First-principles data

r2SCAN gives LiRuO3(0 0 1) surface (P21/m, #11) (film thickness 14.2 Å) a work function of 6.01 eV.